DFT results

Na6H2ClF3 in Cm, no. 8
functional: HSE06
compression modulus: 32 GPa

Ca2Zn2GeSn in P-6m2, no. 187
functional: PBEsol
compression modulus: 47 GPa

SrPdCoAl5 in Imm2, no. 44
functional: r²SCAN
compression modulus: 78 GPa

Ti6AlGaN2 in Amm2, no. 38
functional: SevenNet-0 (machine-learned potential)
compression modulus: 132 GPa

In3Al2AsSb4 in C2, no. 5
functional: MACE-MPA-0+D3(BJ) (machine-learned potential)
compression modulus: 52 GPa

Zn3Mg3Se2Te4 in Cm, no. 8
functional: SevenNet-l3i5 (machine-learned potential)
compression modulus: 41 GPa

BaIrPb in P4/nmm
functional: PET-MAD-S 1.6 (machine-learned potential)
compression modulus: 31 GPa

MnRu4Si3 in I4/mmm, on the lattice of MnRu4Ge3
functional: MACE-MPA-0 (machine-learned potential)
compression modulus: 181 GPa